Calculated properties

| Formula | Space group | Method | Result |
|---|---|---|---|
| Fe3SnV2P6O24 | P1 | r²SCAN+U | Fe 3d orbital occupancy per atom 5.6; iron 3d band centre (filled states only, Fermi level at zero) -7.51 eV; Sn 5s orbital occupancy per atom 0.6; tin 5s band centre (filled states only, Fermi level at zero) -10.51 eV; Sn 5p orbital occupancy per atom 0.9; tin 5p band centre (filled states only, Fermi level at zero) -7.95 eV |
| C6H16Cl6HfN2S2 | P21/c | r²SCAN+rVV10 | formation enthalpy -0.55 eV atom⁻¹ |
| PuAgCsCl6 | P-31c | r²SCAN+U | μ_0M_s 0.14 T |
| NiKRbH6 | P3m1 | r²SCAN+SOC | SOC-induced valence-band spin splitting 3 meV; energy separation of the spin-split conduction bands 1 meV |